{"compound": "a free-standing (001) film of 6 cation layers cut from polar orthorhombic (Pca21) Hf0.5Zr0.5O2", "system": "polar axis c, Hf and Zr in alternate planes, with 2 H2O taken up on each face per 26 Å² cell, faces named by its polarization as cut", "method": "r2SCAN on r2SCAN+rVV10 geometries", "remark": "not checked against measurements", "total energy of the corresponding bulk phase relative to the bulk m-phase (P21/c) [meV per cation]": 55.3}